First-principles data

| Crystal | Space group | System | Theory | Result |
|---|---|---|---|---|
| Ga<sub>3</sub>LaPd<sub>2</sub> | P6/mmm | neutral Pd on the Ga site (Pd<sub>Ga</sub>), 36-atom cell | DFT (PBEsol) | average nearest-neighbor outward relaxation at the defect site 0.002 Å; maximum displacement of a host atom from its unrelaxed position 0.119 Å |
| ordered Mg<sub>0.25</sub>Cd<sub>0.5</sub>Zn<sub>0.25</sub>O | Pm | neutral O vacancy defect (v<sub>O</sub>) (next to 3 Cd and 1 Mg), 32-atom cell | DFT (PBEsol) | average nearest-neighbor outward relaxation at the defect site -0.163 Å; maximum displacement of a host atom from its unrelaxed position 0.303 Å |
| trimanganese diphosphide (Mn<sub>3</sub>P<sub>2</sub>) | C2/m | neutral P vacancy defect (v<sub>P</sub>) (7-fold site), 30-atom cell | DFT (PBE) | average nearest-neighbor outward relaxation at the defect site -0.029 Å; maximum displacement of a host atom from its unrelaxed position 0.218 Å |
| ordered Cd<sub>0.5</sub>Zn<sub>0.5</sub>GeO<sub>3</sub> | R3 | neutral Cd vacancy defect (v<sub>Cd</sub>), 40-atom cell | DFT (PBE) | average nearest-neighbor outward relaxation at the defect site -0.004 Å |
| Al<sub>2</sub>CS | R3m | neutral Al vacancy defect (v<sub>Al</sub>) (3-fold site), under -2% of biaxial strain in the (0001) plane (on the ordered crystal's own axes), 28-atom cell | DFT (PBE) | average nearest-neighbor outward relaxation at the defect site 0.240 Å; maximum displacement of a host atom from its unrelaxed position 0.242 Å |
| ordered InP<sub>0.5</sub>As<sub>0.25</sub>Sb<sub>0.25</sub> | R3m | neutral P vacancy defect (v<sub>P</sub>) (site 2 of 2), 32-atom cell | DFT (PBE) | average nearest-neighbor outward relaxation at the defect site -0.280 Å; maximum displacement of a host atom from its unrelaxed position 0.661 Å |
| AlCuNi | P3m1 | neutral Al on the Ni site (Al<sub>Ni</sub>), 27-atom cell | DFT (PBE) | average nearest-neighbor outward relaxation at the defect site 0.017 Å; maximum displacement of a host atom from its unrelaxed position 0.107 Å |
| ordered Mg<sub>0.4</sub>Zn<sub>0.6</sub>S | Cm | neutral Zn vacancy defect (v<sub>Zn</sub>) (site 2 of 3), 30-atom cell | DFT (r2SCAN) | average nearest-neighbor outward relaxation at the defect site 0.062 Å; maximum displacement of a host atom from its unrelaxed position 0.141 Å |
| HgS<sub>3</sub>Zn<sub>2</sub> | P6<sub>3</sub>mc | neutral Hg on the S site (Hg<sub>S</sub>) (next to 4 Zn), 36-atom cell | DFT (PBE) | average nearest-neighbor outward relaxation at the defect site 0.290 Å; maximum displacement of a host atom from its unrelaxed position 0.346 Å |
| Si4Ge3Sn | Pmm2 | neutral Si vacancy (site 3 of 4), 32-atom cell | DFT (LDA) | average nearest-neighbor outward relaxation at the defect site -0.296 Å; maximum displacement of a host atom from its unrelaxed position 0.443 Å |
| Cd<sub>2</sub>S<sub>3</sub>Zn | Imm2 | neutral Cd on the Zn site (Cd<sub>Zn</sub>), 30-atom cell | DFT (r2SCAN) | average nearest-neighbor outward relaxation at the defect site 0.169 Å; maximum displacement of a host atom from its unrelaxed position 0.185 Å |
| PdSSe | P2<sub>1</sub>/c | neutral S vacancy defect (v<sub>S</sub>), 24-atom cell | DFT (PBEsol) | average nearest-neighbor outward relaxation at the defect site -0.005 Å; maximum displacement of a host atom from its unrelaxed position 0.534 Å |